formula; space group; case; method; remark; result
monoclinic YZr5N6(010) surface; C2/m; 4.9-Å-thick slab; LDA; -; density of states within about 0.2 eV of the Fermi level 0.614 states/eV per atom
tetragonal ordered AlP0.4Sb0.6; I-4m2; O-for-P substitution (O_P), 1 in every 10 substituted; r2SCAN; -; "lattice constant a 4.158 Å; lattice constant c 29.18 Å; mean distance from the doped site to its 4 nearest neighbours 2.299 Å; change in volume per atom -1.397 %"
monoclinic ordered In0.375Ga0.125Al0.5As; Pm; -; PBEsol; -; formation energy -0.32 eV/atom
TaSe2; P-6m2; Sr substituting for Ta (site 3 of 3), 1 in 16; r²SCAN+D3(BJ); doubtful: the cells may differ in a second way, such as a distortion that only some of them made, so their differences needn't come from the stated change; substitution energy 1.68 eV
orthorhombic Sr2MgIr4Sb3; C222; Pt-for-Ir substitution (Pt_Ir) (site 1 of 3), 1 in every 12 substituted; HSE06; -; substitution energy -0.29 eV
orthorhombic Ca3Au6Si5Ge; Fmm2; -; PET-OMat-S (machine-learned potential); -; "transverse speed of sound in a polycrystal 1.710 km/s; elastic Debye temperature 212.5 K"
tetragonal Nb5Cr4Al(110) surface; P4/mmm; 8.8-Å-thick slab; PBEsol; -; work function 4.64 eV
trigonal BaIrSbO6(11-20) surface; P312; 5.3-Å-thick slab; r2SCAN; -; largest spin moment on one atom 0.000 μB
tetragonal Ba2Ag4Zn3Ga; P-4m2; neutral vacant Ag site (Va_Ag) (site 2 of 3), 30-site supercell; HSE06; -; density of states within about 0.4 eV of the Fermi level 0.457 states/eV per atom
trigonal TiNb3C2As2(11-20) surface; P3m1; 8.2-Å-thick slab; r2SCAN; -; surface energy 2.38 J/m2
tetragonal TiGeO4(100) surface; I-4m2; 7.4-Å-thick slab; r2SCAN; -; "mean distance to the nearest neighbour 1.832 Å; distance between the film's outermost nuclei 5.844 Å; shortest distance between two atoms 1.781 Å"
monoclinic Sc3BiS6(010) surface; P2_1/m; 3.8-Å-thick slab; r²SCAN+rVV10; -; electron affinity 4.04 eV
tetragonal TiAu3Zn2(110) surface; P4/mmm; 8.6-Å-thick slab; r2SCAN; -; surface energy 1.15 J/m2
tetragonal SrAcFeO4; I4mm; Sn-for-Fe substitution (Sn_Fe), 1 in every 5 substituted; PBEsol; -; "density of states within about 0.4 eV of the Fermi level 0.274 states/eV per atom; spin polarisation near the Fermi level -57.96 %; net spin moment of the cell 15.07 μB; largest spin moment on one atom 3.030 μB"
tetragonal Hf5Te4; I4/m; Na-for-Hf substitution (Na_Hf) (12-fold site), 1 in every 15 substituted; HSE06; -; density of states within about 0.4 eV of the Fermi level 0.431 states/eV per atom
Ba3Ga2; -; (110) film, roughly 12 angstroms thick; HSE06; -; density of states within about 0.2 eV of the Fermi level 0.648 states/eV per atom
V5As3; C2/c; Si substituting for As (next to 2 As and 8 V), 1 in 12; LDA; doubtful: the average over energy may be far from the value at the Fermi level itself, and can even change the other way; density of states within about 0.4 eV of the Fermi level 0.785 states/eV per atom
antifluorite Li6CoO4; -; Cd-for-Li substitution (Cd_Li) (site 2 of 2), 1 in every 24 substituted; PBEsol+U; -; "net spin moment of the cell 11 μB; largest spin moment on one atom 2.650 μB"
In5Al2NP6; Cm; -; WC; doubtful: it includes the strain energy of another functional's geometry; formation energy -0.25 eV/atom
monoclinic ordered Cs0.5K1.5CuP; Pm; neutral vacant Cs site (Va_Cs), 32-atom supercell, referenced to the pure elements; LDA; doubtful: it includes the strain energy of another functional's geometry; formation energy 1.11 eV
triclinic YPSe4; P-1; sheet, number of layers: 1; HISS; -; mean electron effective mass 0.78 m_e
cubic YScPt2; Fm-3m; -; optB88-vdW; doubtful: it includes the strain energy of another functional's geometry; formation energy -1.27 eV/atom
ilmenite-type zinc metastannate; R-3; Te-for-Sn substitution (Te_Sn), 1 in every 8 substituted; SOGGA11; doubtful: it includes the strain energy of another functional's geometry; substitution energy 3.07 eV
Mg3Ir3ZnGa2; P-62m; Pt substituting for Ir, 1 in 9; PBEsol; -; density of states within about 0.4 eV of the Fermi level 0.301 states/eV per atom
rhombohedral Al6As5Sb; R3; neutral Sb self-interstitial (Sb_i), 48-atom supercell, referenced to the pure elements; optB86b-vdW; doubtful: it includes the strain energy of another functional's geometry; formation energy 3.59 eV
hexagonal LaYPd4Al2; P-6m2; Cd-for-Al substitution (Cd_Al), 1 in every 8 substituted; SCAN; doubtful: it includes the strain energy of another functional's geometry; substitution energy 1.18 eV
tetragonal Ti3Mo2Al(101) surface; P4/mmm; 12.1-Å-thick slab; LDA; doubtful: it includes the strain energy of another functional's geometry; surface energy 2.60 J/m2
trigonal CaZn7O8; P3m1; Li-for-Zn substitution (Li_Zn) (site 1 of 3), dopant: Li, 14.3%; r²SCAN+rVV10; doubtful; "net spin moment of the cell 0.405 μB; largest spin moment on one atom 0.052 μB"
Zr3Ti3GeSi2; P-62m; -; PBEsol; -; "density of states within about 0.2 eV of the Fermi level 0.675 states/eV per atom; shear modulus (Hill average) 87.27 GPa; Young's modulus (Hill average) 218.1 GPa; elastic constant C11 263.6 GPa; elastic constant C12 78.82 GPa; elastic constant C13 106.3 GPa"
orthorhombic MnFe2Ni3(010) surface; Amm2; 3.4-Å-thick slab; HSE06; -; net magnetic moment 2.28 μB/atom
SiN2; Pa-3; Rh substituting for Si, 1 in 16; PBEsol+SOC; -; "net spin moment of the cell 0.988 μB; largest spin moment on one atom 0.422 μB; largest orbital moment on one atom, in size 0.003 μB"
monoclinic HfSbTe4; C2/m; -; HSE06+D3(BJ); doubtful: it includes the strain energy of another functional's geometry; formation energy -0.46 eV/atom